Simulation summary

Calculations on a Ga atom (bonded to 4 O; 2.92 Å from the defect) at an O vacancy holding one H (charge +1; as H on metal; the missing O was bonded to 2 Ga and 1 Zn; nearest metals Ga at 1.9 Å, Zn at 2.4 Å, Ga at 2.9 Å, Ga at 3.0 Å and In at 3.5 Å) in glassy InGaZnO4 with HSE06 on r²SCAN geometries (remark: such values missed their lab check; a learned potential made the glass) yield a ⁷¹Ga quadrupolar coupling constant C_Q of 13.7 MHz.